Simulation summary

ωB97M-V/SMD//B3LYP-D4 with no outer waters predicts that PtCl(OH)3²⁻ (aq) (square-planar coordination, spin singlet) has an IAO charge on Pt of 0.72 e, a partial charge of the coordinated chlorine atom in the intrinsic atomic orbital basis of -0.67 e, a mean IAO partial charge on the OH ligands of -0.68 e and an IAO charge on the most positive H of 0.368 e.